formula & functional & formation enthalpy [eV/atom] \\
\hline
CsCl-type TmZn & r2SCAN+D3 & -0.40 \\